When interfacial diffusion of O along the Ti-terminated Al(111)–TiN(111) coincidence boundary (coincidence-site match of 13:12 surface cells, θ = 16.1°, TiN strain -1.7%, -1.7%) is calculated with r²SCAN (remark: this method missed its lab check; an idealized interface), the E_m(O_i) along [-101] is 1.08 eV and the E_m(O_i) along [1-21] is 1.08 eV.
When O diffusion along the Σ11 (113)[1-10] symmetric tilt grain boundary in bcc Mo is calculated with r²SCAN (remark: this method missed its lab check), the E_m(O_i) along [1-10] is 0.66 eV and the E_m(O_i) along [33-2] is 2.78 eV.
We ran RPBE on O diffusion along the coincidence interface of Ir(111) with TiN(001) (matched at 16:11 surface cells, rotated by 4.3°, TiN strained by 3.6% and 0.3%) (remark: the same calculation in r2SCAN missed its lab check; an idealized interface) and found that its E_m(O_i) along [-101] is 1.43 eV and its E_m(O_i) along [1-21] is 1.43 eV.
We ran r²SCAN on O diffusion along the Σ3(112)[1-10] symmetric tilt GB in bcc Nb (remark: this method missed its lab check) and found that its E_m(O_i) along [1-10] is 1.54 eV and its E_m(O_i) along [11-1] is 1.49 eV.